Simulation summary

compound	symmetry	functional	result
Zn8LaCa3	P3m1	DFT (r2SCAN)	V/N 19.9 Å3/atom
Ag4OF	P2/m	DFT (r2SCAN)	principal component of the electric field gradient at the oxygen site 8.96 ×10²¹ V/m²; oxygen electric field gradient (EFG) asymmetry parameter 0.45; O NQCC (absolute value) 5.55 MHz; position of the highest-frequency peak in the oxygen NQR spectrum 1.60 MHz; principal component of the electric field gradient at the fluorine site 5.99 ×10²¹ V/m²; fluorine electric field gradient (EFG) asymmetry parameter 0.18